Simulation summary

crystal, space group, system, functional, EA [eV]
trigonal Ge5Si2C, "P3m1, trigonal", "(11-20) face, 7.5 Å film", DFT-LDA, 4.6
orthorhombic Mg4ZnO5, "Immm, orthorhombic", "(010) face, 4.2 Å film", DFT-LDA, 2.3